{"compound": "RbCr3S5", "space_group": "C2/m", "system": "(001) surface, ending in half a plane of Cr over S, from the bulk band edges", "method": "r2SCAN meta-GGA", "electron affinity [eV]": 3.12}
{"compound": "Sc2Te3", "space_group": "C2/m", "system": "(131) surface, ending in Sc2Te3 over Sc2Te3, from the bulk band edges", "method": "HSE06 hybrid DFT", "electron affinity [eV]": 4.42}
{"compound": "(1 0 0) ordered In0.5Al0.5Sb surface", "space_group": "P-4m2", "system": "terminated by InSb over AlSb, from the bulk band edges", "method": "HSE06 hybrid DFT", "electron affinity [eV]": 3.67}
{"compound": "(0 1 1) C28H26Mn2N4O10 surface", "space_group": "P-1", "system": "terminated by H (out of CH) over 2 H (out of C3H3O), 2 H, half a plane of C, C3HO (out of C3H3O), H, C (out of CH) and CHNO, from the bulk band edges", "method": "r2SCAN+rVV10", "electron affinity [eV]": 2.85}
{"compound": "(1 0 0) Tl2HfSe3 surface", "space_group": "P2_1/m", "system": "terminated by Tl over Se, from the bulk band edges", "method": "HSE06 hybrid DFT", "electron affinity [eV]": 2.81}
{"compound": "(1 0 1) BeCdSn2As4 surface", "space_group": "I-4", "system": "terminated by half a plane of Cd over As, from the bulk band edges", "method": "HSE06 hybrid DFT", "electron affinity [eV]": 4.16}
{"compound": "Ca2ScTaO6", "space_group": "P21/m", "system": "(010) surface, ending in Ca2O2 over 2 O, from the bulk band edges", "method": "HSE06 hybrid DFT", "electron affinity [eV]": 0.25}
{"compound": "(10-10) ordered Mg0.5Hg0.5Se surface", "space_group": "P3m1", "system": "terminated by MgSe over HgSe, from the bulk band edges", "method": "HSE06 hybrid DFT", "electron affinity [eV]": 4.84}
{"compound": "(0 0 1) Ca2Fe7O11 surface", "space_group": "C2/m", "system": "terminated by O over Fe, from the bulk band edges", "method": "HSE06 hybrid DFT", "electron affinity [eV]": 4.21}
{"compound": "(1 0 0) K2FeP2O7 surface", "space_group": "P-42_1m", "system": "terminated by O over K, from the bulk band edges", "method": "r2SCAN+U", "electron affinity [eV]": 2.15}
{"compound": "(1 1 -1) Cu2MgSiTe3S surface", "space_group": "Cm", "system": "terminated by half a plane of Mg over Te, from the bulk band edges", "method": "HSE06 hybrid DFT", "electron affinity [eV]": 3.53}
{"compound": "Hg2SnS2Br2", "space_group": "P21/c", "system": "(001) surface, ending in 2 Br (out of HgBr2) over Sn, S and Sn, from the bulk band edges", "method": "r2SCAN+rVV10", "electron affinity [eV]": 3.98}
{"compound": "(11-20) Nd3CuSnS7 surface", "space_group": "P6_3", "system": "terminated by Nd over half a plane of Nd and 2 S, from the bulk band edges", "method": "HSE06 hybrid DFT", "remark": "4f levels left out", "electron affinity [eV]": 1.79}
{"compound": "(1 0 0) C14H12N4PbS2 surface", "space_group": "Pc", "system": "terminated by H over half a plane of C, N, H (out of HS) and C, from the bulk band edges", "method": "r2SCAN+rVV10", "electron affinity [eV]": 2.81}
{"compound": "(0 0 1) Y2MgVO6 surface", "space_group": "P2_1/c", "system": "terminated by 2 O over MgV, from the bulk band edges", "method": "r2SCAN+U", "electron affinity [eV]": 3.64}
{"compound": "(10-14) TlTmS2 surface", "space_group": "R-3m", "system": "terminated by S over TlTm, from the bulk band edges", "method": "HSE06 hybrid DFT", "remark": "4f levels left out", "electron affinity [eV]": 2.62}
{"compound": "(0 0 1) MnNbO4 surface", "space_group": "C2/m", "system": "terminated by O over O and MnO, from the bulk band edges", "method": "r2SCAN+U", "electron affinity [eV]": 5.30}
{"compound": "(1 0 1) MgTiN2 surface", "space_group": "I4_1/amd", "system": "terminated by MgN over TiN, from the bulk band edges", "method": "r2SCAN meta-GGA", "electron affinity [eV]": 3.49}
{"compound": "(10-17) SiAsTe3 surface", "space_group": "R-3", "system": "terminated by Te over Te (out of SiTe), Si (out of SiTe), As, Te and Te, from the bulk band edges", "method": "r2SCAN+rVV10", "electron affinity [eV]": 4.12}
{"compound": "(1 0 1) CH5B9Br5Cs surface", "space_group": "P4/nmm", "system": "terminated by H over H, from the bulk band edges", "method": "r2SCAN+rVV10", "electron affinity [eV]": 2.62}
{"compound": "Sr2V3O8", "space_group": "C2/m", "system": "(31-1) surface, ending in O over O and V, from the bulk band edges", "method": "HSE06 hybrid DFT", "electron affinity [eV]": 3.10}
{"compound": "(0 1 0) C4H6Mn2O6 surface", "space_group": "P2_1/c", "system": "terminated by H2O over O, from the bulk band edges", "method": "r2SCAN+U+rVV10", "electron affinity [eV]": 1.39}
{"compound": "(1 0 0) ZrSe2S surface", "space_group": "P2_1/m", "system": "terminated by Se over Zr, from the bulk band edges", "method": "HSE06 hybrid DFT", "electron affinity [eV]": 4.47}
{"compound": "(1 0 1) Ag2GaAlS4 surface", "space_group": "I-4", "system": "terminated by Ag over S, Ag, S and Al, from the bulk band edges", "method": "HSE06 hybrid DFT", "electron affinity [eV]": 3.73}